Simulation summary

C7H19Cl2IrOP2 (Pc), 193Ir Mössbauer spectrum | r2SCAN+rVV10 | δ(Ir) relative to metallic Ir: 0.59 mm/s | Ir quadrupole splitting: -4.06 mm/s | V_zz at the Ir nucleus: -25.8 ×10²¹ V/m² | EFG asymmetry (Ir): 0.35
Sr2Ca6IrPd (Fm-3m, No. 225), iridium-193 Mössbauer spectra | r2SCAN meta-GGA | δ(Ir) relative to metallic Ir: 2.57 mm/s | Ir quadrupole splitting: 0.00 mm/s
LiLa2IrO6 (P2_1/c, No. 14), iridium-193 Mössbauer spectra | r2SCAN meta-GGA | δ(Ir) relative to metallic Ir: 0.07 mm/s | Ir quadrupole splitting: 3.58 mm/s | V_zz at the Ir nucleus: 23.1 ×10²¹ V/m² | EFG asymmetry (Ir): 0.22
NiIrO4 (Cmmm), 193Ir Mössbauer spectrum | r2SCAN meta-GGA | δ(Ir) relative to metallic Ir: 0.69 mm/s | Ir quadrupole splitting: 4.94 mm/s | V_zz at the Ir nucleus: 29.0 ×10²¹ V/m² | EFG asymmetry (Ir): 0.82